Calculated properties

NbWCN (Pmma), -1.5% biaxial strain in the (001) plane; PBEsol; DOS near EF (about ±0.2 eV) 0.232 states/eV per atom; strain energy 11.02 meV atom⁻¹; average of the two in-plane principal stresses (tension taken as positive) -11.46 GPa